Simulation summary

crystal & system & theory & remark & work function [eV] \\
\hline
ordered Hf$_{0.5}$Ti$_{0.5}$Se$_{5}$ & two-dimensional structure & LDA & - & 5.0 \\
HfTaSe$_{4}$ & two-dimensional structure, +3% equibiaxial in-plane strain & PBE & - & 4.9 \\
GaSbSe$_{3}$ & two-dimensional structure, +1% equibiaxial in-plane strain & LDA & - & 4.4 \\
Ca$_{2}$CuO$_{2}$Br$_{2}$ & two-dimensional structure & PBE & - & 5.7 \\
Ga & two-dimensional structure & LDA & - & 4.3 \\
Tl$_{3}$Ga$_{3}$Se$_{2}$STe$_{3}$ & two-dimensional structure & PBEsol & doubtful & 4.6 \\
WReS$_{4}$ & two-dimensional structure, +2% in-plane uniaxial strain perpendicular to the shortest lattice vector & PBE & - & 4.4 \\
ordered NbTe$_{0.75}$S$_{0.25}$Se & two-dimensional structure, uniaxially strained by +3.2% along a shortest lattice vector & r2SCAN & doubtful & 5.1 \\
MoSe2 & sheet & r2SCAN & - & 4.7 \\
ZrVS$_{4}$ & two-dimensional structure & PBEsol & - & 5.8 \\
FeCl$_{2}$ & two-dimensional structure & PBEsol & - & 5.3 \\
HfSeTe & sheet & r2SCAN & - & 4.9 \\
NbSnSe$_{4}$ & two-dimensional structure & WC & - & 5.4 \\
FeSbSe4 & sheet & PBE & not the ground state & 5.0 \\
Al2Te3 & sheet & optB88-vdW & - & 5.5 \\
SnTiSe$_{4}$ & two-dimensional structure, in the SnGeSe$_{4}$ lattice & PBEsol & - & 5.7 \\